Simulation summary

interstitial O at the coincidence interface of Pnma NiSi(010) with Ta-terminated WC-type TaN(0001), solute coverage 1 atom per 1.42 nm², 5:19 coincidence cell, 7.4° rotation, TaN strained 3.5% and -3% by r2SCAN (remark: not checked against measurements; an idealized interface, with no sites tried inside the TaN; the host has moments that may be an artifact; the conductor would break within itself first) => free-surface segregation energy from its most stable form, which pushes one Ni off its site into an interstice, in bulk NiSi (negative if bound) (solute on the NiSi fracture surface) -3.99 eV